Computed values

reaction TaH(Cp)* → TaH* + (Cp)* on N-terminated ε-TaN(10-11)
functional: r²SCAN+rVV10//rev-vdW-DF2
remark: the same calculation in rev-vdW-DF2 missed its lab check; a much lower path may exist; only an estimate, as no saddle converged
forward activation barrier from the adsorbed reactant: 2.33 eV

Si dangling bond (backed by two N and one O) with added S near the interface of SiO2 on Si3N4, 0.7 Å from interface 2 on the amorphous Si3N4 side
functional: HSE06
remark: one site in one model; its depth differs with its charge; the site was built around H, so may be tight; a lower structure may be missing; the passivant also bonds to other atoms; a nearby site is lower; a lower state of another sort isn't counted; not checked against measurements
binding energy of S relative to a free S atom (positive if bound), charge state +1 before and after binding: 1.05 eV

As substituting for Si at the coincidence interface of B20 CoSi(001) with two sheets of graphene, substituting on the most open Si site, one solute atom per 0.77 nm², matched at 4:15 surface cells, rotated by 15°, graphene strained by 0.8% and -3%
functional: r²SCAN+rVV10
remark: not checked against measurements; an idealized interface, with no sites tried inside the graphene; r2SCAN probably overstates its magnetism; may not be fully relaxed; the host has moments that may be an artifact; the interface was relaxed in a higher electronic state
solute binding energy relative to a substitutional site in bulk CoSi, negative if bound: -1.59 eV

the aqueous oxidation of the Si-B bond of SiH2(OH)-BH3⁻ (a cluster model of boron-doped silicon) by H2SO5, 3 further explicit waters, etchant at 1 mol/L, its parts already together, multistep oxidation
functional: r²SCAN-D4/SMD//B3LYP-D4
remark: this method missed its lab check; in ωB97M-V/SMD it lies below a neighboring minimum, so is no barrier from that side
Gibbs free energy change at 25 °C from the isolated reactants to the third transition state (transfer of hydrogen): -19.0 kJ/mol

rhombohedral AlLaO3, Mo interstitial (Mo_i), using elemental reference phases for the atomic chemical potentials
functional: HSE06
remark: a lower state may be missing; the guest may have taken a host atom's site; a hybrid suits this metal reservoir poorly; not checked against measurements
defect formation energy at the valence band maximum (q = +5): -4.30 eV
defect formation energy at the valence band maximum (q = +4): -2.29 eV

amorphous GaZnO_x (Ga/Zn = 1/1), Zn atom (bonded to 4 O; 2.37 Å from the defect) at interstitial H (charge +1; as a hydroxyl; nearest metals Zn at 2.3 Å, Ga at 2.3 Å, Zn at 2.4 Å, Ga at 2.6 Å and Ga at 2.6 Å)
functional: LAK on r²SCAN geometries
remark: such values missed their lab check; a learned potential made the glass
⁶⁷Zn quadrupolar coupling constant C_Q: 27.7 MHz

cleavage of AlH2I* into AlHI* + H* on a D0₂₃ ZrAl3(110) slab terminated by Al
functional: optB88-vdW//rev-vdW-DF2
remark: this method puts whole depositions too far uphill
reaction energy with each species adsorbed separately: 0.22 eV

diamond cubic Si, Se–S defect pair (SeSi–SSi), total spin moment of 1 μB in the +1 charge state and 0 μB in the 0 charge state
functional: DD-r²SCAN
remark: depends on the cell's size; such barriers missed their lab check, and real ones can be far lower
Marcus electron-capture barrier, q = +1: 0.43 eV

orthorhombic Hf0.5Zr0.5O2 between TiN(111) electrodes with 5.6 more O per nm², Zr atom (bonded to 7 O at 2.00 to 2.53 Å and 1 N at 2.39 Å; bonded to the added N; 2.8 Å into the orthorhombic Hf0.5Zr0.5O2 from the electrode's outer plane that the polarization points away from) at interstitial N (1.4 Å outside the electrode's outer plane that the polarization points away from) in a stack
functional: r²SCAN
remark: one small model of the interface; the oxide has a head-to-head domain wall; includes a wider rearrangement of the stack; atoms move off their sites
Zr Bader charge (ground state): 2.60 e
electron accumulation on the atom upon its core ionization, counted over bands within approx. 1 eV of the Fermi level: 0.77

amorphous InGaO_x (In/Ga = 1/2), Ga atom (bonded to 4 O at 1.83 to 1.89 Å), defect-free quenched configuration #4
functional: HSE06 on r²SCAN geometries
remark: such values missed their lab check; a learned potential made the glass
⁷¹Ga QCC (C_Q): -19.5 MHz

cubic CaF2, Pb-for-Ca substitution (PbCa)
functional: G0W0 from r²SCAN + r²SCAN relaxation energies
remark: spin-orbit coupling matters here, and is left out; an unsure finite-size correction; the host's gap may be too narrow; not converged with the cell's size; not checked against measurements
transition level ε(3−/2−) measured from the VBM: 10.21 eV

C on Si's site near the interface of nitrided SiO2 on the polar faces of 4H-SiC, 0.9 Å into the amorphous SiO2 from interface 2, the C face, (000-1), of 4H-SiC against nitrided SiO2, at a site bonded to 1 C + 3 O
functional: HISS
remark: one site in one model; includes a wider rearrangement of the stack; its depth differs with its charge; the same calculation in HSE06 missed its lab check
effective correlation energy U_eff at charge state 0: 4.62 eV
effective correlation energy U_eff at charge state -1: -1.47 eV

the hcp Ru(0001) / L12 Zr3Al(111) junction, listed from the bottom up, matched at 16:3 surface cells, strained by up to 0.4%, each crystal's close-packed rows turned from the last one's by 30°
functional: r²SCAN + Landauer transport
remark: this method missed its lab check on sharp joins of pure metals; an idealized interface
RA product: 1.72 fΩ m²
mean electron reflection probability for incidence from the lower Ru: 80.4 %
mean electron reflection probability for incidence from the upper Zr3Al: 33.3 %
Landauer–Büttiker conductance per unit area: 0.3311 ×10¹⁵ S/m²

threefold-coordinated Ga atom with one dangling bond and three As neighbours, near the interface between HfO2 and GaAs(110), 1.0 Å into the GaAs from interface 2, the lower (110) face of GaAs against HfO2, total charge 0, reaction: Ga• + H2O → Ga-OH + H
functional: r²SCAN
remark: one path at one site in one model; the released atom ends up bonded, not free; the reactants have a lower arrangement; only H's modes are counted; not checked against measurements
vibrational zero-point term in the forward activation barrier for ¹H: -0.194 eV
ΔE_ZPE‡ (forward, D): -0.137 eV
zero-point contribution to the barrier of the back reaction with hydrogen: -0.082 eV
ΔZPE‡_rev (D): -0.058 eV
zero-point energy correction to the reaction energy, with hydrogen: -0.111 eV
ZPE correction to ΔE_rxn with D in place of H: -0.079 eV

Rh(111) (clean), band of the umbrella of CH3 bonded to two Rh (mixed with the antisymmetric deformation of CH3 bonded to two Rh; one mode per cell) at the reacting site after the step AlMe3 → AlMe2* + Me*, 1.0 nm² per periodic cell
functional: r²SCAN+rVV10
remark: the product may have lower forms
proportion of the band due to the named motion: 69 %

2H-AlN, Y–Ti defect pair (YAl–TiAl), charge -1, spin 1, about Cs symmetry, nucleus: Al with 4 N at 1.89 to 1.92 Å, 2.85 Å from the atom with the most spin
functional: HSE06
remark: the isotropic part lacks core polarization
a_iso(²⁷Al): 2.46 MHz
²⁷Al anisotropic hyperfine constant b (A∥ = a + 2b): 0.54 MHz